compound  symmetry  case  method  remark  result
alpha-quartz SiO2  P3221  Al on Si's site next to Al on Si's site, charge -1, spin 1/2, about C1 symmetry, nucleus: O with 2 Al at 1.81 to 1.82 Å, with the most spin  r²SCAN on HSE06 geometries  in a test radical the isotropic part was over 25% off the all-electron value  ¹⁷O Fermi contact term -92.5 MHz; ¹⁷O dipolar hyperfine coupling T (A∥ = a_iso + 2T) -122 MHz
monoclinic hafnia  No. 14  Y–vacancy complex (Y_Hf–v_O), charge 0, spin 1/2, on the O site with 3 Hf at a mean 2.08 Å, about C1 symmetry, nucleus: O with 3 Hf at 2.05 to 2.11 Å, 2.11 Å from the atom with the most spin  DFT-HSE06  -  ¹⁷O Fermi contact term -5.48 MHz; ¹⁷O dipolar hyperfine coupling T (A∥ = a_iso + 2T) -3.23 MHz; atomic spin population (Voronoi partitioning) 0.050 electrons; s contribution to the site's PAW-sphere spin magnetisation 0.001 electrons; Np↑ − Np↓ in the atom's PAW sphere 0.008 electrons
alpha-aluminum oxide  No. 167  Cl–H complex (Cl_O–Hᵢ), charge +1, spin 1/2, about C1 symmetry, nucleus: O with 4 Al at 1.84 to 1.98 Å and 1 H at 2.01 Å, 2.01 Å from the atom with the most spin  r²SCAN on HSE06 geometries  this charge is never the stable one; in a test radical the isotropic part was over 25% off the all-electron value  ¹⁷O Fermi contact term -37.8 MHz; ¹⁷O dipolar hyperfine coupling T (A∥ = a_iso + 2T) -9.47 MHz